Computed values

OsPa (#221) was studied in r²SCAN, where its net magnetization equals 0.00 μ_B/atom.

Within r²SCAN, AlMn2Ge2 (#65) is found to have a formation energy per atom of -0.14 eV per atom.